GGA-PBEsol gives wurtzite-structure AlN with 8.33% of its cation sites occupied by Sc ((0001) film at +1% biaxial strain, one quasi-random Al44Sc4N48 cell) (remark: not checked against measurements) an a of 3.182 Å and a c-axis length of 4.953 Å. GGA-PBEsol gives layered hexagonal (held flat) AlN with Sc on 33.3% of the cation sites (clamped to the wurtzite phase's (0001) plane at 0% biaxial strain, one quasi-random Al32Sc16N48 cell) (remark: not checked against measurements) an a of 3.268 Å and a c-axis length of 4.458 Å. DFT-LDA gives (Li, Hf)-codoped w-GaN with Li on 4.17% and Hf on 8.33% of cation sites (stress-free, one quasi-random Ga42Hf4Li2N48 cell) (remark: not checked against measurements) an a of 3.186 Å and a c-axis length of 5.158 Å. DFT-LDA predicts that TiO2 with a rutile-type crystal structure ((101) film at -1% biaxial strain, space group P21/c, the ideal rutile cell's axes) (remark: not checked against measurements) has a lattice constant a of 4.531 Å, a unit-cell dimension b of 4.506 Å, a cell length c of 2.926 Å, a unit-cell volume per formula unit (V/Z) of 29.87 Å³ and a largest deviation of α, β or γ from 90° of 0.9 °. r²SCAN predicts that delta′-NbN has a lattice constant a of 2.970 Å and a unit cell dimension c of 5.580 Å. In the lab, it shows a = 2.97, c = 5.55 Å (δ'). DFT-LDA gives rutile TiO2–GeO2 with (110) superlattice ordering (2 and 1 cation planes in turn, stress-free, space group Cmmm, the ideal rutile cell's axes a ≤ b) (remark: not checked against measurements) a lattice constant a of 4.506 Å, a unit-cell dimension b of 4.506 Å, a cell length c of 2.897 Å and a unit-cell volume per formula unit (V/Z) of 29.41 Å³. r2SCAN+rVV10 gives rock salt-type ZnO:Cd (25% of cations) (stress-free, one quasi-random Zn36Cd12O48 cell) (remark: not checked against measurements) an a of 4.376 Å. GGA-PBEsol predicts that layered hexagonal GaN doped with 8.33 cat% Gd, held flat (clamped to the wurtzite phase's (0001) plane at +3% biaxial strain, one quasi-random Ga44Gd4N48 cell) (remark: not checked against measurements) has an a of 3.336 Å and a c-axis length of 4.817 Å. HSE predicts that Y-substituted wurtzite AlN (8.33% of all cation sites) with neighboring c-plane cation layers filled one by one (stress-free, Al44Y4N48 cell) (remark: not checked against measurements) has an a of 3.160 Å and a c-axis length of 5.046 Å. r2SCAN+rVV10 predicts that zinc blende AlN with B on 2.08% of the cation sites (stress-free, one quasi-random Al47BN48 cell) (remark: not checked against measurements) has an a of 4.351 Å. r2SCAN+rVV10 gives a (110) superlattice of rutile TiO2 and ZrO2 (1 and 3 cation planes in turn, stress-free, space group Pm, the ideal rutile cell's axes a ≤ b) (remark: not checked against measurements) a lattice constant a of 4.804 Å, a unit-cell dimension b of 4.804 Å, a cell length c of 3.210 Å, a unit-cell volume per formula unit (V/Z) of 37.03 Å³ and a largest deviation of α, β or γ from 90° of 0.7 °. r²SCAN gives zinc blende GaN with Ca on 8.33% of the cation sites and Zr on 8.33% of the cation sites (stress-free, one quasi-random Ga40Ca4Zr4N48 cell) (remark: not checked against measurements) an a of 4.600 Å. r²SCAN gives orthorhombic Lu3Ni2Ge3 (space group Cmcm) (axes a < b < c) a lattice constant a of 4.122 Å, a unit cell dimension b of 10.038 Å and a unit cell dimension c of 13.741 Å. r²SCAN predicts that PtAl2 (space group Fm-3m) has a lattice constant a of 5.902 Å. Experiment gives PtAl2 (Fm-3m) a = 5.922 Å (cubic). r2SCAN+rVV10 gives rock salt-type AlN:Mg,Zr (12.5% Mg, 12.5% Zr, relative to all cations) (stress-free, one quasi-random Al36Mg6Zr6N48 cell) (remark: not checked against measurements) an a of 4.167 Å. r²SCAN predicts that orthorhombic BaPtCd2 (space group Cmcm) (axes a < c < b) has a lattice constant a of 4.488 Å, a unit cell dimension b of 11.255 Å and a unit cell dimension c of 8.287 Å. HSE predicts that samarium-doped Hf0.5Zr0.5O2 in the polar Pca2_1 phase, Sm on 18.8% of cation sites with compensating V_O on 4.69% of O sites (stress-free, one quasi-random Hf13Zr13Sm6O61 cell) (remark: not checked against measurements; the polar phase is strongly distorted; a more distorted form of the stress-free polar phase is lower) has an a of 5.277 Å, a cell length b of 5.157 Å and a c-axis length of 5.171 Å. GGA-PBEsol gives zinc blende AlN with B on 8.33% of the cation sites (stress-free, one quasi-random Al44B4N48 cell) (remark: not checked against measurements) an a of 4.315 Å. GGA-PBEsol predicts that Gd-substituted GaN in the zinc blende structure, with a Gd cation site fraction of 41.7% (stress-free, one quasi-random Ga28Gd20N48 cell) (remark: not checked against measurements) has an a of 4.820 Å. HSE gives Pca2₁ HfO2 with 12.5% Ta on cation sites and 6.25% N on anion sites (stress-free, one quasi-random Hf28Ta4O60N4 cell) (remark: not checked against measurements) an a of 5.233 Å, a cell length b of 5.014 Å and a c-axis length of 5.053 Å. GGA-PBEsol predicts that (Ga, Ta) co-doped rutile TiO2 with 1 Ga and 1 Ta on Ti sites in 16 formula units (lowest arrangement found, stress-free, space group Fmmm, the ideal rutile cell's axes a ≤ b) (remark: not checked against measurements; its symmetry isn't settled) has a lattice constant a of 4.601 Å, a unit-cell dimension b of 4.601 Å, a cell length c of 2.949 Å, a unit-cell volume per formula unit (V/Z) of 31.22 Å³ and a largest deviation of α, β or γ from 90° of 0.2 °. r2SCAN+rVV10 gives bulk fcc Pt (stress-free) (remark: not checked against measurements) a lattice constant a of 3.935 Å. HSE predicts that wurtzite-structure GaN with 16.7% of its cation sites occupied by Dy (stress-free, one quasi-random Ga40Dy8N48 cell) (remark: not checked against measurements) has an a of 3.294 Å and a c-axis length of 5.259 Å. r²SCAN predicts that orthorhombic Ni3Sn (space group Pmmn) (with the a axis shorter than b) has a lattice constant a of 4.2245 Å, a unit cell dimension b of 5.2791 Å and a unit cell dimension c of 4.4954 Å.